DFT results

With r2SCAN+rVV10, we obtain for the reaction Al(CH3)3(g) → Al(CH3)2* + CH3* (dissociative adsorption; Al(CH3)2 goes to the N atom and CH3 to the Al atom) at two top atoms that face each other across a trough (bare Al and bare N) on clean AlN (10-10) facet (periodic surface cell, 1.23 nm²) (remark: the saddle may be that of another motion) a net charge of the reacting N atom from Bader analysis of the transition state of -2.52 e and a net charge of the reacting C atom from Bader analysis of the transition state of -0.81 e.
Calculations on the etch step *Mo + *NH2 + HF(g) → *Mo-F + NH3(g) (HF turning NH2 into NH3; once the site has reacted with 2 HF) on bare β-Mo2N(001) (1.44 nm² cell) with r2SCAN+rVV10 (remark: r2SCAN+rVV10's magnetism here may be an artefact; the surface is metastable, as it has a lower form) yield a Bader charge of the reacting N atom in the activated complex of -1.31 e, a Bader charge of the reacting F atom in the activated complex of -0.76 e and a Bader charge of the reacting H atom in the activated complex of 0.66 e.